First-principles data

When VMoN2 (Pmm2) is calculated with RPA@r²SCAN, the ΔH_mix relative to MoN (P-6m2) and VN (P-6m2) is -26.43 meV/atom.